First-principles data

[r2SCAN+D3(BJ)] Hf4MoPd (P4/mmm), (110) surface, 7.0 Å film: specific surface energy = 2.22 J/m2
[N12] (1 1 0) Cu2Au surface (I4/mmm, #139), 6.5 Å film: vacuum work function = 4.53 eV
[LDA] In4Se3S (R3m, #160), Sn_In center (site 1 of 4), 1 in 16 (remark: doubtful: the moment doesn't fit the electron count, so bands are partly filled on this k-mesh): total spin moment ms of the cell = 0.558 μ_B, largest local magnetic moment (spin contribution) = 0.129 μ_B
[PBEsol+DMFT] Sc5Co4Ga (P4/mmm), (110) surface, 4.4 Å film: largest screened d-shell local moment in the paramagnetic phase = 0.438 μ_B, maximum short-time (τ = 0) d-shell moment = 1.463 μ_B, quasiparticle mass renormalization = 1.405